Calculated properties

When the gas-phase dissociation TiO(OH)2 → TiO(OH) + OH is calculated with r2SCAN-D4//ωB97X-D3(BJ) (remark: not checked against measurements), the bond dissociation energy (BDE) at 0 K is 5.32 eV. We ran CCSD(T)//ωB97X-D3(BJ) on the gas-phase dissociation InCl2(PH3) → InCl2 + PH3 (remark: not checked against measurements) and found that its bond dissociation energy (BDE) at 0 K is 0.43 eV. We ran PBE0-D3(BJ)//ωB97X-D3(BJ) on the gas-phase dissociation TaF5(NMe3) → TaF4(NMe3) + F (remark: not checked against measurements) and found that its bond dissociation energy (BDE) at 0 K is 6.10 eV. When the gas-phase dissociation AlF3(OMe2) → AlF2(OMe2) + F is calculated with CCSD(T)//ωB97X-D3(BJ) (remark: not checked against measurements), the bond dissociation energy (BDE) at 0 K is 7.20 eV. We ran B2GP-PLYP-D3(BJ)//ωB97X-D3(BJ) on the gas-phase bond fission of WCl3Br yielding WCl2Br + Cl (remark: not checked against measurements) and found that its bond dissociation energy (BDE) at 0 K is 3.95 eV. We ran ωB97M-V//ωB97X-D3(BJ) on the gas-phase dissociation SbCl2(NMe2) → SbCl2 + NMe2 (remark: not checked against measurements) and found that its bond dissociation energy (BDE) at 0 K is 2.37 eV. When the splitting of SeF(g) into atomic selenium and atomic fluorine is calculated with B2GP-PLYP-D3(BJ)//ωB97X-D3(BJ) (remark: not checked against measurements), the bond dissociation energy (BDE) at 0 K is 3.34 eV. When the gas-phase dissociation InHEt → InH + C2H5 is calculated with PBE0-D3(BJ)//ωB97X-D3(BJ) (remark: not checked against measurements), the bond dissociation energy (BDE) at 0 K is 0.92 eV. We ran PBE0-D3(BJ)//ωB97X-D3(BJ) on the gas-phase bond fission of SF2Cl yielding SFCl + F (remark: not checked against measurements) and found that its bond dissociation energy (BDE) at 0 K is 2.25 eV. We ran PBE0-D3(BJ)//ωB97X-D3(BJ) on the gas-phase dissociation nOctSH → CH3CH2CH2CH2CH2CH2CH2 + CH2SH (parent molecule: 1-octanethiol) (remark: not checked against measurements) and found that its bond dissociation energy (BDE) at 0 K is 3.39 eV. We ran PBE0-D3(BJ)//ωB97X-D3(BJ) on the gas-phase dissociation NiCl2(NCMe) → NiCl2 + MeCN (NCMe: acetonitrile) (remark: not checked against measurements) and found that its bond dissociation energy (BDE) at 0 K is 0.93 eV. We ran ωB97M-V//ωB97X-D3(BJ) on the unimolecular gas-phase decomposition of Rh(CO)4 to Rh(CO)3 + CO (remark: not checked against measurements) and found that its bond dissociation energy (BDE) at 0 K is 0.82 eV. We ran ωB97M-V//ωB97X-D3(BJ) on the gas-phase dissociation InH(OtBu) → InH + OtBu (remark: not checked against measurements) and found that its bond dissociation energy (BDE) at 0 K is 1.90 eV. We ran CCSD(T)//ωB97X-D3(BJ) on the gas-phase bond fission of TiI3 yielding TiI2 + I (remark: not checked against measurements; some of this molecule's thresholds have a large triples correction) and found that its bond dissociation energy (BDE) at 0 K is 2.93 eV. We ran CCSD(T)//ωB97X-D3(BJ) on the gas-phase dissociation SiMe(OMe)3 → Si(OMe)3 + CH3 (remark: not checked against measurements) and found that its bond dissociation energy (BDE) at 0 K is 4.16 eV. We ran ωB97M-V//ωB97X-D3(BJ) on the gas-phase bond fission of SiHFCl yielding SiHCl + F (remark: not checked against measurements) and found that its bond dissociation energy (BDE) at 0 K is 4.97 eV.